{"compound": "Cu₂Ga₂Sn", "space_group": "P3̄m1", "method": "DFT-HSE06", "bulk modulus B0 [GPa]": 73}
{"compound": "NbAg", "space_group": "P4/mmm", "method": "LAK", "formation energy from the elements [eV per atom]": 0.40}